First-principles data

Task: estimate the HSE06 result for ScTiPd₂ (P4/mmm, No. 123).
Answer: density of states within about 0.4 eV of the Fermi level 0.705 states/eV per atom

When SrHfO3 (cubic perovskite, Pm-3m) is measured, the band gap is 6.1 eV.
Task: estimate the r2SCANh result for strontium hafnate (Cmcm, No. 63).
Answer: calculated band gap 4.7 eV

Task: estimate the r²SCAN result for Sb substituting for Sn (Sb_Sn) in cobalt distannide (I4/mcm, No. 140) (site fraction 1/16).
Answer: substitution energy 0.2 eV

Q: What does WC give for Ta2VSi2 (P4/mbm)?
A: The density of states within about 0.2 eV of the Fermi level is 0.725 states/eV per atom.

Task: estimate the MACE-MPA-0 (machine-learned potential) result for BaRu₂O₆ (P3̄1m, No. 162).
Answer: formation energy -1.6 eV per atom

Q: What does OFR2 give for Y₃WHf₃N₈ (R3̄m, No. 166)?
A: The density of states within about 0.4 eV of the Fermi level is 0.304 states/eV per atom.

Q: What does GW (G0W0@HSE06) give for MgAlGaO₄ (Cm, No. 8)?
A: The calculated band gap is 6.4 eV.

Task: estimate the rMS-RPBEl result for the (100) face of Ca₂MgS₃ (Immm, No. 71) (d_slab = 11.6 Å).
Answer: ionization energy 4.5 eV

Task: estimate the HSE06 result for Y substituting for Th (8-fold site) in Th5Pb3 (P63/mcm) (1 in 20).
Answer: substitution energy -0.2 eV

Task: estimate the rVV10 result for a 2D sheet of silicon carbide (R3m, No. 160) (3L).
Answer: electron effective mass 0.44 electron masses

Q: What does GGA-PBEsol give for Lu substituting for Sc (Lu_Sc) in ScCu₅ (F4̄3m, No. 216) (site fraction 1/4)?
A: The density of states within about 0.4 eV of the Fermi level is 0.505 states/eV per atom.

Q: What does r²SCAN give for Na₂LiSc₆Nb₃N₁₂ (Fmm2, No. 42) (remark: doubtful)?
A: The hole mass (harmonic mean over directions) is 1.473 m_e.